Q: What does r2SCAN give for Cd3Ga on amorphous Al2O3 (remark: a learned potential made the glass)?
A: The work function of the parted electrode is 3.903 eV and the unrelaxed work of separation is 0.534 J/m².

Task: estimate the r²SCAN+rVV10 result for Fm-3m Ir(111) on P3121 Se(10-10).
Answer: shortest distance across 2.39 Å and interface dipole 0.58 eV

Task: estimate the r²SCAN with HSE06 band edges result for a-SiO<sub>2</sub> with a Ta<sub>3</sub>Fe metal gate (remark: a learned potential made the glass; doubtful).
Answer: hole barrier 5.256 eV

Q: What does r2SCAN give for a Mg<sub>2</sub>La/3C-SiC (001) stack?
A: The interface energy is 1.28 J/m².

Q: What does r²SCAN+rVV10 give for P63/mmc YCuO2(10-10) on I4/mmm Bi2O2Se(101)?
A: The work of separation is 0.61 J/m², the shortest distance across is 2.27 Å and the interface dipole is 0.70 eV.

Task: estimate the HSE06 + spin-orbit coupling result for the junction between CdSe<sub>0.1875</sub>Te<sub>0.8125</sub> and Cd<sub>0.875</sub>Mg<sub>0.125</sub>Se<sub>0.1875</sub>Te<sub>0.8125</sub> grown on CdTe(001).
Answer: electron barrier from the first layer into the second 0.109 eV, hole barrier from the first layer into the second 0.068 eV, theoretical first layer's gap 1.128 eV and theoretical second layer's gap 1.305 eV

Task: estimate the r²SCAN+rVV10 result for TiSi<sub>2</sub> (021) [Cmcm] grown on MoO<sub>3</sub> (100) [Pnma].
Answer: shortest distance across 1.64 Å and interface dipole -1.51 eV

Q: What does r²SCAN+rVV10 give for PtCoO<sub>2</sub> (0001) [R-3m] grown on BaAgSb (0001) [P6<sub>3</sub>/mmc]?
A: The shortest distance across is 2.55 Å and the interface dipole is 6.29 eV.

Task: estimate the r2SCAN result for a TiCr<sub>2</sub>/β-Ga<sub>2</sub>O<sub>3</sub> (001) stack.
Answer: interface energy -1.56 J/m²

Task: estimate the r²SCAN+rVV10 result for Ag (111) [Fm-3m] grown on SrZnO<sub>2</sub> (001) [Pnma] (remark: this method failed a lab check: work of separation).
Answer: work of separation 1.09 J/m²

Task: estimate the r2SCAN result for C49-TiSi2 on CdS(0001).
Answer: interface energy -0.30 J/m²

Q: What does r2SCAN give for a Nb/diamond (111) stack?
A: The interface energy is 2.00 J/m².

Task: estimate the HSE06 + spin-orbit coupling result for the junction between In<sub>0.25</sub>Al<sub>0.75</sub>N and In<sub>0.125</sub>Al<sub>0.25</sub>Ga<sub>0.625</sub>N grown on GaN(0001) (remark: this method failed a lab check: barrier for holes).
Answer: hole barrier from the first layer into the second -0.166 eV

Task: estimate the r²SCAN+rVV10 with HSE06 band edges result for WSeS on SbI3.
Answer: electron barrier from the lower sheet into the upper 0.035 eV

Q: What does r²SCAN+rVV10 with HSE06 band edges give for Fddd RuGa2(111) on I-42m Cu2CdSiTe4(103)?
A: The valence offset (film less substrate) is 0.83 eV and the conduction offset (film less substrate) is 0.28 eV.

Q: What does r²SCAN+rVV10 give for Cu<sub>2</sub>CdSnTe<sub>4</sub> (001) [I-42m] grown on Rb<sub>2</sub>CaH<sub>4</sub> (001) [I4/mmm]?
A: The work of separation is 0.56 J/m², the shortest distance across is 1.60 Å and the interface dipole is 2.06 eV.